1. Nb3SeBr3Cl4 in P3m1: r2SCAN+rVV10 V/N 24 Å³/atom